DFT results

In8Te12S3 in C2/c by r2SCAN+rVV10 → total magnetic moment per atom 0.00 μB/atom
Nd6C5O6 in P-1 by r2SCAN → ρ_calc 6.07 g/cm³
TaNCl in R-3m by r2SCAN+rVV10 → interlayer sliding barrier 1.10 meV/Å², interlayer sliding barrier (at the harder gap if there are two) 1.10 meV/Å²
AgHg₂GaS₄ in I4̄2m by an optimally tuned hybrid (PBE-based, with a spin-orbit correction) → calculated smallest vertical gap minus fundamental gap at the optimally tuned hybrid level 0.00 eV
Ti(CO₃)₂ in Pa3̄ by the study of doping limits (r2SCAN, against HSE06's band edges) → n-type doping limit (E_CBM − E_F) -0.24 eV
V2W2O11 in R-3m, (0001) surface by r2SCAN+rVV10 → ionization potential (semilocal DFT) 9.09 eV, semi-local DFT electron affinity (EA) 7.30 eV
SmCoGe₂(131) surface in Cmcm, spin polarization neglected by r2SCAN → surface energy 1.22 J m⁻²
SiB₃ in Imma by r2SCAN → weighted surface energy γ̄ (Wulff shape) 2.19 J m⁻², percentage of total facet area from the dominant form in the equilibrium morphology 25 %, Wulff shape flatness 1.02, elongation of the Wulff shape 1.1, sphericity (Wulff construction) 0.95, E_f of a 5 nm nanoparticle 0.133 eV per atom
Gd₇Cu₁₆MnO₃₂ in P2 by r2SCAN+U → bulk modulus B 164 GPa
Fe₂Al₂N(001) surface in P4̄m2 by r2SCAN → work function 3.57 eV
MnAl2 in C2/c by r2SCAN → maximum magnetic moment on an individual atom 2.85 Bohr magnetons, magnetization 0.00 T, modulus of the electron spin polarization P(E_F) 0.00 %, energetic preference for ferromagnetism over the lowest-lying alternative ordering -106 meV per magnetic atom
CuMo₂O₆ in Amm2 by r2SCAN+U → average volume per atom 12.7 Å3/atom